The (010) surface of AsGaInP (Pmc2₁, #26) (14.3 Å thin film) was studied in PBE, where its average nearest-neighbor distance ⟨d_NN⟩ equals 2.477 Å, its separation of the film's two opposite outermost atomic planes equals 12.35 Å and its minimum distance between any two atoms equals 2.412 Å.